We ran r²SCAN+rVV10 with HSE06 band edges on interstitial H in Cs2LiScCl6 (space group R-3m) (in the growth that favours it most) and found that its defect formation energy with E_F halfway between the VBM and CBM is 1.74 eV.